First-principles data

Compound  Case  Method  Remark  Result
Si dangling bond (backed by three Si) with added S near the interface of SiO2 on Si0.75Ge0.25(001) strained to Si  0.8 Å from interface 2 on the Si0.75Ge0.25 side  hybrid DFT (HSE06)  one site in one model; the passivant also bonds to other atoms; its depth differs with its charge  net spin moment (charge state -1) 0.00 μB; length of the S atom's shortest bond, to Si (charge state -1) 2.041 Å; intrinsic atomic orbital (IAO) charge of the S atom (charge state -1) -0.52 e
O vacancy with added H and F near the interface of GeO2 on Ge(001)  0.4 Å from interface 1 on the amorphous GeO2 side  hybrid DFT (HSE06)  one site in one model  net spin moment (charge state 0) 0.00 μB
a regular Si-Si bond with added Cl near the interface of nitrided SiO2 on Si(001)  1.2 Å into the Si from interface 1  hybrid DFT (HSE06)  one site in one model; the defect moves or rebonds away from this site  net spin moment (charge state 0) 1 μB; length of the Cl atom's shortest bond, to Si (charge state 0) 2.149 Å; intrinsic atomic orbital (IAO) charge of the Cl atom (charge state 0) -0.32 e; largest Hirshfeld spin of one atom, on Si (charge state 0) 0.42 μB
near-interfacial V_O defect (neighbor substitution: 2 Hf → 2 Al) in the all-amorphous HfO2/SiO2 heterostructure  1.2 Å from interface 1 on the amorphous HfO2 side  hybrid DFT (HSE06)  one site in one model  net spin moment (charge state +1) 1 μB; largest Hirshfeld spin of one atom, on O (charge state +1) 0.53 μB
Ga on As's site near the interface of Al2O3 on cation-terminated In0.5Ga0.5As(001)  4.7 Å into the In0.5Ga0.5As from interface 2, the lower cation-terminated (001) face of In0.5Ga0.5As against Al2O3, at a site bonded to 2 Ga + 2 In  hybrid DFT (HSE06)  one site in one model  net spin moment (charge state +1) 1 μB; length of the Ga atom's shortest bond, to Ga (charge state +1) 2.577 Å; intrinsic atomic orbital (IAO) charge of the Ga atom (charge state +1) -0.21 e; largest Hirshfeld spin of one atom, on Ga (charge state +1) 0.23 μB
an extra Ir atom in amorphous SiOₓ with x = 1.5  charge +1, mean over cells  DFT (r2SCAN)  the glass is a bond-switching model  net spin moment (at the start of migration) 0.0 μB; distance from Ir to its nearest atom (at the start of migration) 2.21 Å; strain energy of the glass (at the start of migration) 7.54 eV
Si dangling bond (backed by three C) with N in place of the Si near the interface of nitrided SiO2 on the polar faces of 4H-SiC  interface 1, nitrided SiO2 against the Si face ((0001)) of 4H-SiC, 0.7 Å into the 4H-SiC  hybrid DFT (HSE06)  one site in one model  net spin moment (charge state +1) 1 μB; length of the N atom's shortest bond, to C (charge state +1) 1.525 Å; intrinsic atomic orbital (IAO) charge of the N atom (charge state +1) 0.00 e; largest Hirshfeld spin of one atom, on N (charge state +1) 0.45 μB
vacant N site near the junction of Si2N2O with the (001) surface of Si  1.4 Å deep in the a-Si2N2O layer measured from interface 1, bonded to 3 Si  hybrid DFT (HSE06)  one site in one model  net spin moment (charge state 0) 1 μB; shortest distance across the vacancy, Si-Si (charge state 0) 2.46 Å; largest Hirshfeld spin of one atom, on Si (charge state 0) 0.48 μB
N-on-O substitutional defect near the amorphous HfO2/amorphous InGa3Zn2O8 heterointerface  5.5 Å deep in the a-HfO2 layer measured from interface 1, bonded to 4 Hf  hybrid DFT (HSE06)  one site in one model  net spin moment (charge state +2) 1 μB; length of the N atom's shortest bond, to O (charge state +2) 1.332 Å; intrinsic atomic orbital (IAO) charge of the N atom (charge state +2) -0.36 e; largest Hirshfeld spin of one atom, on N (charge state +2) 0.55 μB
P on Si's site with added H near the interface of HfO2/SiO2 on Si(001)  depth 7.2 Å in the Si, upper (001) face against SiO2, interface 1  hybrid DFT (HSE06)  one site in one model; the passivant doesn't stay bonded at the defect  net spin moment (charge state 0) 0.00 μB
single O vacancy near where noncrystalline Al2O3 meets the (11-20) face of ZnO  2.1 Å deep in the a-Al2O3 layer measured from interface 1, bonded to 3 Al  hybrid DFT (HSE06)  one site in one model; a charge may be bound only by the small cell  net spin moment (charge state +1) 1 μB; shortest distance across the vacancy, Al-Al (charge state +1) 2.65 Å; largest Hirshfeld spin of one atom, on Al (charge state +1) 0.17 μB
a Si vacancy near the interface of Al2O3 on Si(001)  0.2 Å into the Si from interface 1, the upper (001) face of Si against Al2O3, at a site bonded to 2 O + 2 Si  hybrid DFT (HSE06)  one site in one model  net spin moment (charge state -1) 1 μB; shortest distance across the vacancy, O-O (charge state -1) 2.67 Å; largest Hirshfeld spin of one atom, on Si (charge state -1) 0.27 μB
vacant O site near the boundary between non-crystalline Y2O3 and non-crystalline SiO2  3.0 Å deep in the a-SiO2 layer measured from interface 1, bonded to 2 Si  hybrid DFT (HSE06)  one site in one model  net spin moment (charge state +1) 1 μB; shortest distance across the vacancy, Si-Si (charge state +1) 2.69 Å; largest Hirshfeld spin of one atom, on Si (charge state +1) 0.29 μB
gallium vacancy near the interface of SiO2 with the two polar faces of GaN  1.2 Å deep in GaN from interface 2, the N-polar (000-1) face of GaN in contact with SiO2, 4-fold N coordinated  hybrid DFT (HSE06)  one site in one model; the defect moves or rebonds away from this site  net spin moment (charge state -3) 0.00 μB; shortest distance across the vacancy, N-N (charge state -3) 2.83 Å
F_i near the a-Al2O3/a-InGaZn4O7 interface  d = 0.3 Å into a-Al2O3 (interface 1), coordination 2 Al for charge +3 and 1 Al + 1 Zn for charge -1  hybrid DFT (HSE06)  one site in one model  net spin moment (charge state 0) 1 μB; length of the F atom's shortest bond, to Al (charge state 0) 1.922 Å; intrinsic atomic orbital (IAO) charge of the F atom (charge state 0) -0.61 e; largest Hirshfeld spin of one atom, on O (charge state 0) 0.69 μB
an O vacancy with added 2 H near the interface of orthorhombic Hf0.5Zr0.5O2(100) on amorphous SiO2  1.9 Å into the amorphous SiO2 from interface 1  hybrid DFT (HSE06)  one site in one model; the passivant doesn't stay bonded at the defect; the defect moves or rebonds away from this site  net spin moment (charge state +4) 0.00 μB
an O vacancy with added Cl near the interface of amorphous HfO2 on amorphous InGaZnO4  5.7 Å into the amorphous HfO2 from interface 1  hybrid DFT (HSE06)  one site in one model  net spin moment (charge state +1) 0.00 μB; length of the Cl atom's shortest bond, to Hf (charge state +1) 2.506 Å; intrinsic atomic orbital (IAO) charge of the Cl atom (charge state +1) -0.30 e
an extra Rh atom in silicon-rich hydrogenated amorphous silicon nitride (SiN:H) with 13% H  charge 0, mean over cells' lowest sites  DFT (r2SCAN)  the glass is a bond-switching model  net spin moment 1 μB
interstitial Ge in Si-rich a-SiN:H (13 at.% H)  total cell charge 0, mean over cells of the lowest-energy site  DFT (r2SCAN)  the glass is a bond-switching model  net spin moment 0.0 μB
Ga on Hf's site near the interface of amorphous HfO2 on amorphous In3GaZn2O8  0.1 Å into the amorphous In3GaZn2O8 from interface 1, at a site bonded to 6 O  hybrid DFT (HSE06)  one site in one model  net spin moment (charge state -1) 0.00 μB; length of the Ga atom's shortest bond, to O (charge state -1) 1.860 Å; intrinsic atomic orbital (IAO) charge of the Ga atom (charge state -1) 1.02 e
an N vacancy with added Cl near the interface of Si3N4 on Si(001)  0.1 Å into the Si from interface 1  hybrid DFT (HSE06)  one site in one model  net spin moment (charge state -2) 0.00 μB; length of the Cl atom's shortest bond, to Si (charge state -2) 2.102 Å; intrinsic atomic orbital (IAO) charge of the Cl atom (charge state -2) -0.28 e
Se_S in free-standing puckered monolayer SnS  -  hybrid DFT (HSE06)  such sites, shapes and spins missed their lab check  net spin moment (charge 0) 0.0 μB; distance from the Se atom to its nearest neighbour, Sn (charge 0) 2.69 Å; Bader charge of the Se atom (charge 0) -0.92 e; net spin moment (charge -2) 0.0 μB; distance from the Se atom to its nearest neighbour, Sn (charge -2) 2.66 Å; Bader charge of the Se atom (charge -2) -0.93 e
an O vacancy near the interface of amorphous HfO2 on monolayer WSe2  6.3 Å into the amorphous HfO2 from interface 1, at a site bonded to 3 Hf  HSE06+D3(BJ)  one site in one model  net spin moment (charge state +1) 1 μB; shortest distance across the vacancy, Hf-Hf (charge state +1) 3.14 Å; largest Hirshfeld spin of one atom, on Hf (charge state +1) 0.45 μB
H_i near the o-HfO2(100)/a-Al2O3 interface  o-HfO2, d = 6.3 Å from interface 2, coordinated by 1 O for q = +1 and by 2 Hf for q = -1  hybrid DFT (HSE06)  one site in one model  net spin moment (charge state -1) 0.00 μB; length of the H atom's shortest bond, to Hf (charge state -1) 1.975 Å; intrinsic atomic orbital (IAO) charge of the H atom (charge state -1) -0.23 e
P_Mo in free-standing monolayer 2H-MoS2  -  hybrid DFT (HSE06)  such sites, shapes and spins missed their lab check  net spin moment (charge -1) 0.0 μB; distance from the P atom to its nearest neighbour, S (charge -1) 2.19 Å; Bader charge of the P atom (charge -1) 0.98 e
an O vacancy near the interface of amorphous SiO2 on monolayer MoS2  5.5 Å into the amorphous SiO2 from interface 2, at a site bonded to 2 Si  HSE06+D3(BJ)  one site in one model  net spin moment (charge state +1) 1 μB; shortest distance across the vacancy, Si-Si (charge state +1) 4.13 Å; largest Hirshfeld spin of one atom, on Si (charge state +1) 0.67 μB
vacant O site near the boundary between non-crystalline HfO2 and non-crystalline In2O3  distance to interface 1 = 0.6 Å, in a-In2O3, nearest neighbors 1 × Hf, 2 × In  hybrid DFT (HSE06)  one site in one model  net spin moment (charge state +1) 1 μB; shortest distance across the vacancy, In-In (charge state +1) 3.22 Å; largest Hirshfeld spin of one atom, on In (charge state +1) 0.31 μB
Zn on Si's site near the interface of pseudomorphic Si0.75Ge0.25 on Si(001)  Si0.75Ge0.25 side of interface 1, depth 2.0 Å, 4 Si first neighbours  hybrid DFT (HSE06)  one site in one model  net spin moment (charge state -1) 1 μB; length of the Zn atom's shortest bond, to Si (charge state -1) 2.347 Å; intrinsic atomic orbital (IAO) charge of the Zn atom (charge state -1) 1.23 e; largest Hirshfeld spin of one atom, on Si (charge state -1) 0.17 μB
near-interface Ga vacancy in a pseudomorphic Al0.5Ga0.5N/GaN(0001) heterostructure  in GaN, 6.2 Å from interface 1 (GaN (0001), Ga face, against Al0.5Ga0.5N), 4 N neighbours  hybrid DFT (HSE06)  one site in one model  net spin moment (charge state -3) 0.00 μB; shortest distance across the vacancy, N-N (charge state -3) 3.49 Å
V_Si near the fully strained Si0.5Ge0.5/Si(001) heterointerface  2.1 Å from interface 1 on the Si0.5Ge0.5 side, at a site with 1 Ge and 3 Si nearest neighbours  hybrid DFT (HSE06)  one site in one model  net spin moment (charge state -2) 0.00 μB; shortest distance across the vacancy, Si-Si (charge state -2) 2.62 Å
Fe on Ga's site near the interface of amorphous Al2O3 on amorphous InGaZnO4  0.4 Å into the amorphous InGaZnO4 from interface 2, at a site bonded to 5 O  hybrid DFT (HSE06)  one site in one model  net spin moment (charge state -1) 4 μB; length of the Fe atom's shortest bond, to O (charge state -1) 1.911 Å; intrinsic atomic orbital (IAO) charge of the Fe atom (charge state -1) 1.37 e; largest Hirshfeld spin of one atom, on Fe (charge state -1) 3.65 μB
a Si vacancy near the interface of Hf0.5Zr0.5O2/SiO2 on Si(001)  1.7 Å into the Si from interface 1, the upper (001) face of Si against SiO2, at a site bonded to 4 Si  hybrid DFT (HSE06)  one site in one model  net spin moment (charge state 0) 0.00 μB; shortest distance across the vacancy, Si-Si (charge state 0) 2.70 Å